Computed values

Task: estimate the HSE06 ΔSCF on r2SCAN+rVV10 geometries result for a surface Al atom (bonded to 3 O, and to C of the adsorbate; 0.1 Å below the adsorbate-free surface's top heavy atom) beside reacted ZnEt2 (split into C2H5Zn (on O) and C2H5 (on Al)) on clean surface of Al2O3 in the amorphous phase (surface coverage 0.90 nm⁻²) (remark: its lab check passed, but had no case like this; one small patch, and a learned potential made the glass; its calibration, in a metal, may not carry over; other products may be lower).
Answer: EB(Al 2p3/2) (adsorbate-free surface E_vac = 0, calibrated to one experimental line) 79.06 eV

Task: estimate the PBEsol ΔSCF on r2SCAN+rVV10 geometries result for a surface Al atom (bonded to 3 N, and to Cl of the adsorbate; 0.1 Å above the adsorbate-free surface's top heavy atom; one of 5 alike) beside reacted TaCl5 (split into Cl4Ta (on Al and N) and Cl (on Al)) on bare AlN(10-10) (coverage 1.08 per nm²) (remark: its lab check passed, but had no case like this; its calibration, in a metal, may not carry over; other products may be lower).
Answer: EB(Al 2p3/2) (adsorbate-free surface E_vac = 0, calibrated to one experimental line) 78.50 eV

Q: What does PBEsol ΔSCF on r2SCAN+rVV10 geometries give for an Al atom (bonded to 2 C and Cl, and to O of the surface) of intact adsorbed AlMe2Cl on clean monoclinic ZrO2(-111) slab (surface coverage 0.75 nm⁻²) (remark: its lab check passed, but had no case like this; its calibration, in a metal, may not carry over)?
A: The EB(Al 2p3/2) (adsorbate-free surface E_vac = 0, calibrated to one experimental line) is 78.13 eV.

Q: What does r2SCAN ΔSCF on r2SCAN+rVV10 geometries give for a surface Al atom (bonded to 9 Al, and to 2 O of the adsorbate; 0.1 Å above the adsorbate-free surface's top heavy atom) beside the adsorbed product of the step O2 → O* + O* (O2 dissociates at its O-O bond) on clean Al(111) (surface coverage 0.91 nm⁻²) (remark: its lab check passed, but had no case like this; the product may have lower forms)?
A: The EB(Al 2p3/2) (EF = 0, calibrated to one experimental line) is 73.59 eV, the Al 2p3/2 chemical shift referenced to the substrate's own Al 2p3/2 line is 0.94 eV, the Al 2p3/2 XPS shift due to initial-state effects, measured from the substrate's own peak is 0.52 eV and the final-state term of ΔEB(Al 2p3/2) relative to the substrate peak is 0.42 eV.

Q: What does PBEsol ΔSCF on r2SCAN+rVV10 geometries give for an Al atom (bonded to 3 Cl, and to F of the surface) of intact adsorbed AlCl3 on amorphous HfO2 bearing 6.7 fluorine atoms per square nanometer (surface coverage 0.84 nm⁻²) (remark: its lab check passed, but had no case like this; one small patch, and a learned potential made the glass; the surface is metastable, as it has a lower form; its calibration, in a metal, may not carry over)?
A: The EB(Al 2p3/2) (adsorbate-free surface E_vac = 0, calibrated to one experimental line) is 81.46 eV.